DFT results

| crystal | symmetry | system | functional | remark | defect formation energy [eV] |
|---|---|---|---|---|---|
| SiSn | Ama2 | neutral H interstitial, 48-atom cell, Sn-rich | revTPSS | doubtful: it includes the strain energy of another functional's geometry | 0.49 |